Computed values

Q: What does r2SCAN+rVV10 give for Br-covered Pd(111) at a coverage of 15.3 Br atoms/nm², starting from the clean surface (0.79 nm^2 surface supercell) (remark: a rebuilt layer, which a real surface needn't reach; from a provisional projection; its electronic state is in doubt; r2SCAN+rVV10's magnetism here may be an artefact)?
A: The ⟨ICOHP⟩ of intact Pd–Pd back bonds prior to surface modification (lifted surface Pd bearing 4 added Br) is -0.96 eV and the bond-averaged ICOHP of the back bonds to Pd left intact by the modification (modified surface, outwardly displaced surface Pd bound to 4 added Br) is -0.14 eV.